{"formula": "hexagonal La4YTh", "sg": "P63/mmc, no. 194", "xc": "r²SCAN", "average volume per atom [Å3/atom]": 35.6}
{"formula": "cubic Rb2AlBO4", "sg": "F-43m, no. 216", "xc": "r²SCAN", "density [g/cm³]": 4.35, "energy above the convex hull of competing phases [meV atom⁻¹]": 95, "cohesive energy per atom [eV/atom]": 5.35}
{"formula": "orthorhombic magnesium selenite", "sg": "Pnma, no. 62", "xc": "HSE", "theoretical minimum direct energy gap [eV]": 5.92}
{"formula": "tetragonal HfNb2", "sg": "I4/mmm, no. 139", "xc": "r²SCAN", "enthalpy of formation [eV/atom]": 0.04}